First-principles data

monoclinic ZrO2 (space group P21/c), In on Zr's site, charge 0, spin 1/2, about C1 symmetry, nucleus: O with 3 Zr at 2.10 to 2.17 Å and 1 O at 2.33 Å, 2.33 Å from the atom with the most spin / HSE06 (remark: a lower, rearranged state exists) / p-projected spin magnetization within the atom's PAW sphere: 0.245 electrons